First-principles data

compound, symmetry, system, theory, remark, result
monoclinic rubidium lithium molybdate, Cc, "V_O center, at (0.12, 0.06, 0.78), Wyckoff 4a", r²SCAN with HSE06 band edges, -, "E_ZPL (electron capture, initial charge +1) 3.11 eV; Franck-Condon shift d_FC for capture of an electron by a center of charge +1 2.52 eV"
gallium oxide, -, "interstitial Br (Br_i) diffusion, β-phase, 1- charge state", RPA+ on r²SCAN's orbitals, "In r2SCAN a form with the displaced host atom further from the guest, or the host further rearranged, lies up to 0.2 eV below the lowest compact form; this method missed its lab check", barrier height for migration in the [0 1 0] direction 0.74 eV
triclinic V3BiSr2O11(10-1), P-1, "O termination above O, O, SrO, SrVO, BiVO2 and V", DFT-r2SCAN, -, "shift of the outer O atoms toward the vacuum, relative to the slab midplane 0.00 Å"
Ba2RhCu, R3m, -, r²SCAN+rVV10, -, layer height h from lowest to highest nucleus 3.96 Å; relaxation strain of the exfoliated layer 0.8 %; bulk layer spacing d 8.35 Å; shortest distance between atoms in adjacent layers 4.98 Å
Sn2GeI6, P-31m, -, DFT-HSE06, -, calculated monolayer band gap 2.63 eV
cubic copper nitride, -, "C_N center, in equilibrium with the host's decomposition products", r²SCAN with HSE06 band edges, -, formation energy at the VBM for charge state 0 1.94 eV; formation energy at the VBM for charge state -1 2.13 eV
rhombohedral MgCsH3, R-3m, "Al_Mg center, Wyckoff site 3b, x = 0, y = 0, z = 0.5", r²SCAN with HSE06 band edges, further charges may be stable, number of unpaired electrons in the +1 charge state 0.00; number of unpaired electrons in the 0 charge state 1
tetragonal Sn3Ba4O10, I4/mmm, "N_O center, Wyckoff position 4c at (0, 0.5, 0), growth conditions giving the defect its lowest formation energy", r²SCAN with HSE06 band edges, -, formation energy at the VBM for charge state +1 1.58 eV; formation energy at the VBM for charge state 0 2.90 eV; formation energy at the VBM for charge state -1 5.21 eV
monoclinic IGZO, P2/m, "Hf_In-Hf_In associate, ordered alloy", DFT-r2SCAN, -, "binding energy E_b ((Hf_In–Hf_In)²⁺ formed from Hf_In¹⁺ + Hf_In¹⁺, isolated defects minus complex) 0.03 eV"
half-Heusler RuTaSb, -, "V_Sb center, defect formation energy minimized over growth conditions", r²SCAN with HSE06 band edges, further charges may be stable, ΔH_f (E_F = E_VBM + E_g/2) 4.96 eV
orthorhombic copper germanium sulfide, Imm2, Ge_i center, r²SCAN with HSE06 band edges, further charges may be stable, "E_ZPL (electron capture, initial charge +2) 0.39 eV; Franck-Condon shift d_FC for capture of an electron by a center of charge +2 0.21 eV; mean phonon energy E_ph for capture of an electron by the +2 charge state 24 meV; lower bound on the electron–phonon coupling strength (Huang–Rhys S) for electron capture at defect charge +2 8.7; classical electron capture barrier for charge state +2 0.04 eV"
tetragonal Zn2SrBa3, P4mm, -, r²SCAN+rVV10, -, heat of formation -0.1 eV/atom